Calculated properties

crystal, space group, system, theory, distance between Pd and its nearest neighbor P in the 0 charge state [Å]
In4AsP3, P-43m, "interstitial Pd, an ordered alloy", DD-RSH-CAM, 2.51